Simulation summary

Formula & Space group & System & Functional & Theoretical widest gap near the Fermi level [eV] & Theoretical gap between filled and empty levels [eV] \\
\hline
triclinic ordered Mg$_{0.25}$Cd$_{0.5}$Zn$_{0.25}$Te & P1 & neutral Cd-on-Zn antisite, 32-atom host supercell & DFT (PBE) & 1.034 & 1.034 \\